Compound & Space group & System & Method & Remark & Result \\
\hline
reaction CHC* → CH* + C* on Ru(0001) precovered with 3.9 CN per nm² & - & surface cell area 1.02 nm² & harmonic transition-state theory on RPBE//rev-vdW-DF2 & - & log10 of the forward rate constant in s⁻¹ (200 °C) 1.9; log10 of the forward rate constant in s⁻¹ (300 °C) 3.8; log10 of the forward rate constant in s⁻¹ (400 °C) 5.1; log10 of the backward rate constant in s⁻¹ (300 °C, per site at unit coverages) 3.9 \\
gas-phase ligand exchange TiCpCl3 + BH3 → TiHCpCl2 + BH2Cl & - & - & collision-limit rate theory on ωB97M-V//ωB97X-D3(BJ) & not checked against measurements; no saddle was found, and the real rate may be far lower & log10 of an upper bound on the rate constant in cm³ molecule⁻¹ s⁻¹ (100 °C, high-pressure limit) -15.1; log10 of an upper bound on the rate constant in cm³ molecule⁻¹ s⁻¹ (200 °C, high-pressure limit) -13.8; log10 of an upper bound on the rate constant in cm³ molecule⁻¹ s⁻¹ (300 °C, high-pressure limit) -13.0; log10 of an upper bound on the rate constant in cm³ molecule⁻¹ s⁻¹ (400 °C, high-pressure limit) -12.4 \\
bare Si(100) in the p(2×2) buckled-dimer reconstruction & - & surface Si atom (bonded to 3 Si, and to I of the adsorbate; 0.5 Å below the adsorbate-free surface's top heavy atom) beside intact adsorbed SiH2I2, 0.85 nm⁻² coverage & r2SCAN+rVV10 & at best metastable, as a reacted form is lower & shortest bond length Si-Si 2.35 Å; longest bond length Si-Si 2.41 Å; bond length Si-I (to the adsorbate) 2.82 Å \\
non-crystalline TiO2 with 4.1 surface OH groups per square nanometer & - & (dimethylamino)trimethylsilane adsorbed, supercell area 1.46 nm², p_gas = 10 Pa & transition-state theory on optB88-vdW//r2SCAN+rVV10 & not checked against measurements; one patch of a glass that a learned potential made & log10 of the equilibrium fractional coverage by the intact molecule, ignoring reactions (250 °C) -3.9 \\
Cu & Fm-3m & Zr-C pair (Zr on Cu's site and interstitial C), 108-site supercell, 2.42 Å apart, sharing 3 host neighbours, C beside 6 Cu & r²SCAN & not checked against measurements & binding energy (positive if they attract) 0.469 eV \\
MgIn3 & Pm-3m, no. 221 & - & RPBE + Boltzmann transport & the same calculation in r2SCAN missed its lab check & phonon-limited resistivity at 295 K 9.49 μΩ cm; phonon-limited resistivity at 373 K 12.2 μΩ cm; phonon-limited resistivity at 673 K 22.9 μΩ cm \\
an O vacancy with added H near the interface of amorphous HfO2 on amorphous InGaZnO4 & - & 1.0 Å into the amorphous InGaZnO4 from interface 1 & HISS & one site in one model; the passivant doesn't stay bonded at the defect; includes a wider rearrangement of the stack; its depth differs with its charge; not checked against measurements & binding energy (positive if bound) relative to a free H atom (charge +1 before and after) 3.62 eV \\
surface reaction CH3NH(ads) → CH3N(ads) + H(ads) on the Mo/N-terminated (001) plane of β-Mo2N & - & - & r2SCAN+rVV10//rev-vdW-DF2 & not checked against measurements & reaction energy (each species adsorbed separately) -0.08 eV \\
hydroxylated α-Al2O3(0001) (15.3 bridging OH/nm²) & - & Cl atom (in Cl3Zr; bonded to Zr; accepting an H bond from O; Cl-Zr 2.46 Å) of the adsorbed product of the step O-H* + ZrCl4 → O-ZrCl3* + HCl, 0.73 nm⁻² coverage & r2SCAN+rVV10 & the product may have lower forms & hydrogen-bond length from H to its acceptor (accepted from O) 2.32 Å; height above the adsorbate-free surface's top heavy atom 2.7 Å \\
GaN(10-10), with one NH2 on each top Ga and one H on each top N & - & reaction N-H* + Hf(NMe2)4 → N-Hf(NMe2)3* + HNMe2 (first ligand exchange), 0.99 nm² cell & transition-state theory on HSE06-D3(BJ)//r2SCAN+rVV10 & r2SCAN+rVV10 missed its lab check on barriers & log10 of the rate constant of crossing the barrier in s⁻¹ (from the adsorbed state, 100 °C) 4.6; log10 of the rate constant of crossing the barrier in s⁻¹ (from the adsorbed state, 200 °C) 6.1; log10 of the rate constant of crossing the barrier in s⁻¹ (from the adsorbed state, 300 °C) 7.2; log10 of the rate constant of crossing the barrier in s⁻¹ (from the adsorbed state, 400 °C) 7.9 \\
O⁻ production by DEA to gas-phase SO3 with SO2 as the neutral fragment & - & - & ωB97M-V//ωB97X-D3(BJ) & not checked against measurements & thermochemical threshold energy at 0 K 1.96 eV \\
a-Si3N4 surface bearing 4.3 NH2 groups and 4.3 NH groups per nm² & - & reaction Mo(CO)6 → MoC6O6(NH2)* (in which the surface's Si-N bond parts, with what it took from the surface in brackets) at a full inhibitor layer of acetylacetone (enol) (bound by Hacac + NH2* → C5H7O2* + NH3; 3.4 per nm²), supercell area 1.16 nm², p_gas = 10 Pa & transition-state theory on rev-vdW-DF2//r2SCAN+rVV10 & not checked against measurements; from a constrained structure, not a true saddle; its edge-sharing tetrahedra may be unusually reactive; one patch of a glass that a learned potential made; the final products' energy is unknown; the slab has a lower form; with estimated vibrations & log10 of the net rate per site in s⁻¹, ignoring competing reactions (150 °C) -49.1; log10 of the net rate per site in s⁻¹, ignoring competing reactions (250 °C) -39.7; log10 of the net rate per site in s⁻¹, ignoring competing reactions (350 °C) -33.4 \\